Computed values

With HSE06 on r2SCAN geometries, we obtain for Nb_Ti-doped cubic SrTiO3 (Pm-3m) at 12.5% Ti-site occupancy (2.1×10^21 cm^-3) (periodically repeated neutral dopants, lattice constants fixed at the undoped r2SCAN values, no SOC) (remark: not checked against measurements; forms that distort the whole host were lower) a shift upon doping of the lowest component of the split minority-spin CBM of -0.099 eV, a minority-spin spectral weight of the lowest CBM sublevel of 78 %, a doping-induced shift of the second-lowest level of the split conduction band edge (minority spin) of 0.293 eV and a 2nd-lowest Ec sublevel spectral weight (minority spin) of 21 %.